## amorphous InGaZnO4, metal atom (of those within 4 Å) whose 1s level changes most at an O vacancy (charge +2)
LAK on r2SCAN geometries results
remark: such values missed their lab check; a learned potential made the glass; some sites include a lasting rearrangement of the glass
mean absolute ⁷¹Ga quadrupolar coupling constant C_Q over 11 sites where that atom is Ga: 31.6 MHz
lowest gallium-71 quadrupolar coupling magnitude C_Q across 11 sites where the atom is gallium: 10.4 MHz
largest absolute ⁷¹Ga NQCC (C_Q) across 11 sites where that atom is Ga: 66.2 MHz
1σ variability of the ⁷¹Ga QCC magnitude (C_Q) among 11 Ga sites: 21.2 MHz

## alpha-quartz silicon dioxide, B interstitial (B_{i}), charge +1, atom: B with 3 O at 1.31 to 1.52 Å, part of the defect
PBEsol ΔSCF on r2SCAN geometries results
remark: such values missed their lab check, which had only other elements
B 1s BE shift referenced to the boron-on-silicon defect with charge -1: 2.89 eV

## IrF5(ads) on IrAl(110) with Al/Ir termination
rev-vdW-DF2 results
remark: some starts fell apart, so it may be short-lived
ΔE_ZPE upon adsorption: 0.02 eV
net adsorbate charge (Bader partitioning of the electron density): -2.15 e
work function change upon adsorption at one adsorbate per 1.02 nm²: 1.42 eV
highest unscaled harmonic adsorbate frequency ω_max: 538 cm^-1

## step with initial state CH* and final state C* + H* on Pt (111)
r2SCAN+rVV10//rev-vdW-DF2 results
remark: not checked against measurements
reaction energy with each species adsorbed separately: 0.29 eV

## bare TiN(100) versus amorphous Si3N4 with 4.3 NH2 and 4.3 NH per nm², initial uptake of SiH2I2 after the inhibitor butanethiol (100 Pa; a layer with a one-molecule gap in each cell wherever it stays), precursor at 10 Pa
transition-state theory on rev-vdW-DF2//r2SCAN+rVV10 (no better than guessing on published processes) results
remark: this method missed its lab check on sticking probabilities; first steps on ideal surfaces, not a film's selectivity; one patch of a glass that a learned potential made; the limits are for a further step that takes 1 s or no time; the slab has a lower form; this approach missed its lab check on selectivity; uptake on TiN(100) is rough
lower-bound estimate of the decadic logarithm of the uptake-rate ratio of TiN(100) to Si3N4 at 250 °C: -11.8
lower-bound estimate of the decadic logarithm of the uptake-rate ratio of TiN(100) to Si3N4 at 400 °C: -11.6
lower-bound estimate of the decadic logarithm of the uptake-rate ratio of TiN(100) to Si3N4 at 550 °C: -11.5
upper limit of lg(R_TiN(100)/R_Si3N4) at T = 250 °C: -4.7
upper limit of lg(R_TiN(100)/R_Si3N4) at T = 400 °C: -3.4
upper limit of lg(R_TiN(100)/R_Si3N4) at T = 550 °C: -2.6

## amorphous In2O3, In atom (bonded to 5 O at 2.06 to 2.23 Å), defect-free, quenched sample 4
HSE06 on r2SCAN geometries results
remark: such values missed their lab check, which had only other elements; a learned potential made the glass
C_Q(¹¹⁵In): 131 MHz

## rutile TiO2 with 2 Al_Ti and 1 V_O per 16-f.u. cell, lowest-energy config. found, (101) film, ε_biaxial = -2%, SG P1, ideal rutile a, b, c axes
DFT-PBEsol results
remark: the same calculation in PBEsol on the r2SCAN+rVV10 structure missed its lab check; the rutile cell can't hold a distortion that may lower it; for one orientation of the dopants
optical dielectric constant along the a axis: 6.33
clamped-ion permittivity along the b axis: 6.27
cc component of the high-frequency dielectric tensor ε∞: 7.64

## CH3NHC adsorbed on Si-terminated MnP-type RhSi(011) (axes b < a < c)
rev-vdW-DF2 results
shortest C–Si bond length between adsorbate and surface: 1.85 angstrom
shortest C–Rh bond length between adsorbate and surface: 2.02 angstrom
maximum C–N bond distance in the adsorbate: 1.46 angstrom
intra-adsorbate N–H bond length: 1.02 angstrom
intra-adsorbate C–H bond length: 1.10 angstrom

## SiH3Cl/Mo(321) adsorption system
optB88-vdW//rev-vdW-DF2 results
remark: the same calculation in rev-vdW-DF2 missed its lab check on binding energies; some starts fell apart, so it may be short-lived
Gibbs adsorption energy within the harmonic approximation at 200 °C and 10 Pa: -0.96 eV
Gibbs adsorption energy within the harmonic approximation at 300 °C and 10 Pa: -0.71 eV
Gibbs adsorption energy within the harmonic approximation at 400 °C and 10 Pa: -0.46 eV

## Al_i in amorphous Na2Si2O5, charge state 0, averaged over the lowest-energy site in each cell
DFT-r2SCAN results
remark: not checked against measurements; a learned potential made the glass; charge or spin leaves the guest in some cells
solution energy with respect to elemental bulk Al: 0.45 eV
incorporation energy relative to an isolated Al atom: -3.14 eV

## amorphous Ga-Zn oxide (Ga:Zn = 5:1), Ga atom (neighbours O at 1.86, 1.86, 1.88 and 1.89 Å; nearest metal Ga at 3.09 Å; 4.24 Å from the defect) at an O vacancy (charge +1; the missing O was bonded to 2 Ga and 2 Zn; nearest metals Ga at 1.8 Å, Zn at 2.0 Å, Zn at 2.2 Å, Ga at 2.3 Å and Ga at 3.2 Å)
LAK on r2SCAN geometries results
remark: a learned potential made the glass; this form is never the stable one in HSE06
s-channel spin population in the atom's projector augmented-wave sphere: 0.004 electrons
p-electron spin moment of the atom within its PAW sphere: 0.002 electrons
d contribution to the atomic spin moment inside the PAW sphere: 0.001 electrons

## Al(CH3)3 on Al-terminated theta-phase CuAl2(001) with a preadsorbed chlorine density of 8.2 × 10¹⁴ atoms/cm², slab cell with a surface area of 1.46 nm²
RPBE//rev-vdW-DF2 results
remark: a rough estimate, and no saddle; the path's top lies elsewhere
E_barrier for adlayer penetration, from the gas phase: 2.09 eV